r2SCANh gives TlBi7Ga16O36 (Pm) a mass per unit volume of 7.19 g/cc.
r2SCAN meta-GGA predicts that NaNbN2 (Pna21, orthorhombic) has a mass per unit volume of 3.85 g/cc, an energy above the convex hull of competing phases of -146 meV per atom and a cohesive energy per atom of 5.27 eV atom⁻¹.
r2SCAN meta-GGA gives La3OsIr2In3 (P-62m, hexagonal) a mass per unit volume of 10.59 g/cc, an energy above the convex hull of competing phases of 96 meV per atom, a cohesive energy per atom of 5.17 eV atom⁻¹ and a density of states at the Fermi level of 0.82 per eV per atom.
r2SCAN meta-GGA predicts that Mg3Ti2H (Cmcm) has a mass per unit volume of 2.76 g/cc, an energy above the convex hull of competing phases of 90 meV per atom, a cohesive energy per atom of 2.85 eV atom⁻¹ and a density of states at the Fermi level of 0.48 per eV per atom.
r2SCAN+rVV10 gives CsMnSe2 (C2/c, monoclinic) a mass per unit volume of 4.46 g/cc, an energy above the convex hull of competing phases of 63 meV per atom and a cohesive energy per atom of 3.49 eV atom⁻¹.
r2SCAN+rVV10 gives AgCuGaBS4 (Pc, monoclinic) a mass per unit volume of 4.57 g/cc, an energy above the convex hull of competing phases of 12 meV per atom and a cohesive energy per atom of 4.15 eV atom⁻¹.
r2SCAN meta-GGA predicts that CdZn2F6 (Pnma) has a mass per unit volume of 5.44 g/cc, an energy above the convex hull of competing phases of 12 meV per atom and a cohesive energy per atom of 3.58 eV atom⁻¹.
r2SCAN+rVV10 predicts that CdZnIn4Se4S4 (P-4) has a mass per unit volume of 4.90 g/cc, an energy above the convex hull of competing phases of 31 meV per atom and a cohesive energy per atom of 3.37 eV atom⁻¹.
r2SCAN meta-GGA gives MgBeS2 (I-42d, tetragonal) a mass per unit volume of 2.23 g/cc, an energy above the convex hull of competing phases of 63 meV per atom and a cohesive energy per atom of 4.24 eV atom⁻¹.
r2SCAN+rVV10 gives CaYGaGeO6 (P21) a mass per unit volume of 5.74 g/cc, an energy above the convex hull of competing phases of 40 meV per atom and a cohesive energy per atom of 5.90 eV atom⁻¹.
r2SCAN meta-GGA predicts that SrNb2O3 (I4/mmm, tetragonal) has a mass per unit volume of 6.10 g/cc, a cohesive energy per atom of 6.28 eV atom⁻¹ and a density of states at the Fermi level of 0.361 per eV per atom.
r2SCAN meta-GGA predicts that tetragonal LiYO2 has a mass per unit volume of 4.16 g/cc and a cohesive energy per atom of 5.99 eV atom⁻¹. In the lab, LiYO2 (phase not stated) shows a density of 4.12 g/cm³.
r2SCAN meta-GGA predicts that Ta3WSiB4 (Pmmn, orthorhombic) has a mass per unit volume of 13.22 g/cc, an energy above the convex hull of competing phases of 74 meV per atom, a cohesive energy per atom of 7.45 eV atom⁻¹ and a density of states at the Fermi level of 0.21 per eV per atom.
r2SCAN meta-GGA predicts that SrRh3O6 (Cmcm, orthorhombic) has a mass per unit volume of 5.91 g/cc, an energy above the convex hull of competing phases of 10 meV per atom, a cohesive energy per atom of 4.93 eV atom⁻¹ and a density of states at the Fermi level of 0.33 per eV per atom.
r2SCAN meta-GGA predicts that Fe5B6 (Cmmm, orthorhombic) has a mass per unit volume of 6.60 g/cc, an energy above the convex hull of competing phases of 54 meV per atom, a cohesive energy per atom of 5.68 eV atom⁻¹ and a density of states at the Fermi level of 0.47 per eV per atom.
r2SCAN+U gives Rb2CoTe3O12 (Pmna) a mass per unit volume of 5.37 g/cc and an energy above the convex hull of competing phases of -26 meV per atom.
r2SCAN meta-GGA gives Sr4ON (P2/m) a mass per unit volume of 3.74 g/cc, an energy above the convex hull of competing phases of 59 meV per atom, a cohesive energy per atom of 3.74 eV atom⁻¹ and a density of states at the Fermi level of 0.37 per eV per atom.
r2SCAN meta-GGA gives Mo2Tc2C3 (C2/m, monoclinic) a mass per unit volume of 8.65 g/cc, an energy above the convex hull of competing phases of 282 meV per atom, a cohesive energy per atom of 6.51 eV atom⁻¹ and a density of states at the Fermi level of 0.53 per eV per atom.
DFT (PBEsol) predicts that CsNb5W4Si18N36 (P-6) has a mass per unit volume of 4.52 g/cc, an energy above the convex hull of competing phases of 22 meV per atom and a density of states at the Fermi level of 0.16 per eV per atom.
r2SCAN+rVV10 gives Rb2Ba5Hf2O8 (I4mm, tetragonal) a mass per unit volume of 5.19 g/cc and a cohesive energy per atom of 5.69 eV atom⁻¹.
r2SCAN meta-GGA gives YZr3N4 (P63/mmc, hexagonal) a mass per unit volume of 6.90 g/cc, an energy above the convex hull of competing phases of 15 meV per atom, a cohesive energy per atom of 6.99 eV atom⁻¹ and a density of states at the Fermi level of 0.27 per eV per atom.
r2SCAN meta-GGA predicts that CrSnF7 (C2221, orthorhombic) has a mass per unit volume of 4.56 g/cc, an energy above the convex hull of competing phases of 26 meV per atom and a cohesive energy per atom of 4.24 eV atom⁻¹.
r2SCAN+rVV10 gives alpha-VO(SO4) a mass per unit volume of 3.62 g/cc, an energy above the convex hull of competing phases of 11 meV per atom and a cohesive energy per atom of 5.14 eV atom⁻¹. In experiments on it, the density is 3.36 g/cm³ (α, powder, X-ray density).
r2SCAN meta-GGA gives Nb8W7Si3B6 (I4/mcm) a mass per unit volume of 11.26 g/cc, an energy above the convex hull of competing phases of -1 meV per atom, a cohesive energy per atom of 7.19 eV atom⁻¹ and a density of states at the Fermi level of 0.35 per eV per atom.
r2SCAN meta-GGA predicts that CaTa4O11 (P6322, hexagonal) has a mass per unit volume of 7.58 g/cc, an energy above the convex hull of competing phases of -13 meV per atom and a cohesive energy per atom of 7.29 eV atom⁻¹. Experimentally, it has a density of 7.54 g/cm³ (calciotantite).
r2SCAN meta-GGA predicts that CoOsP (Pnma) has a mass per unit volume of 13.21 g/cc, an energy above the convex hull of competing phases of 201 meV per atom, a cohesive energy per atom of 5.59 eV atom⁻¹ and a density of states at the Fermi level of 0.53 per eV per atom.
r2SCAN meta-GGA predicts that RbIrGe (P4/nmm, tetragonal) has a mass per unit volume of 5.88 g/cc, an energy above the convex hull of competing phases of -114 meV per atom, a cohesive energy per atom of 4.25 eV atom⁻¹ and a density of states at the Fermi level of 0.25 per eV per atom.
r2SCAN meta-GGA gives BaCaYRu4Si4 (Cmmm, orthorhombic) a mass per unit volume of 5.62 g/cc, a cohesive energy per atom of 5.53 eV atom⁻¹ and a density of states at the Fermi level of 0.516 per eV per atom.
r2SCAN+rVV10 predicts that PuO2(SO4) (C2/c, monoclinic) has a mass per unit volume of 5.10 g/cc, an energy above the convex hull of competing phases of -47 meV per atom and a cohesive energy per atom of 5.10 eV atom⁻¹.
r2SCAN+rVV10 gives KCu4Au4 (Cmmm, orthorhombic) a mass per unit volume of 11.04 g/cc, an energy above the convex hull of competing phases of 107 meV per atom, a cohesive energy per atom of 3.66 eV atom⁻¹ and a density of states at the Fermi level of 0.30 per eV per atom.
r2SCAN+rVV10 predicts that V2Mo2O11 (P21/m) has a mass per unit volume of 4.25 g/cc, an energy above the convex hull of competing phases of 28 meV per atom and a cohesive energy per atom of 5.80 eV atom⁻¹.
r2SCAN meta-GGA predicts that HfPt7 (Fm-3m, cubic) has a mass per unit volume of 20.39 g/cc, an energy above the convex hull of competing phases of 81 meV per atom, a cohesive energy per atom of 6.30 eV atom⁻¹ and a density of states at the Fermi level of 1.09 per eV per atom.